First-principles data

HISS predicts that the (001) CuPd₂ surface [I4/mmm] (11.0 Å slab) (remark: doubtful) has a DOS near EF (about ±0.2 eV) of 0.361 states/eV per atom. r2SCAN predicts that the (010) NiFe₄Mn surface [Amm2] (5.7 Å slab) has a DOS near EF (about ±0.2 eV) of 0.766 states/eV per atom, a DOS spin polarization near EF of -53.72 % and a largest single-site spin moment (m_max) of 4.143 Bohr magnetons. HISS predicts that the (010) surface of FeCoSi [Pnma] (5.6 Å film) has a DOS near EF (about ±0.2 eV) of 0.123 states/eV per atom, a DOS spin polarization near EF of 85.78 % and a largest single-site spin moment (m_max) of 3.219 Bohr magnetons. r2SCAN gives the (110) PtMgAs surface [F-43m] (10.7 Å slab) a DOS near EF (about ±0.2 eV) of 0.346 states/eV per atom. PBEsol gives the (110) surface of Co3CuAl4 [P4/mmm] (10.0 Å film) a DOS near EF (about ±0.2 eV) of 0.607 states/eV per atom. N12 predicts that RhPdSe₃ [R-3] has a DOS near EF (about ±0.2 eV) of 0.637 states/eV per atom. HSEsol predicts that a slab model of the (100) surface of PdNb (film thickness ~9 Å, plane indexed on the ordered lattice, Ta replacing the outermost Nb atoms) has a DOS near EF (about ±0.2 eV) of 0.760 states/eV per atom. PBEsol predicts that a slab model of the (10-10) surface of AuCa₆Sb₂ (film thickness ~14 Å, plane indexed on the ordered lattice, Ba replacing the outermost Ca atoms) has a DOS near EF (about ±0.2 eV) of 0.529 states/eV per atom.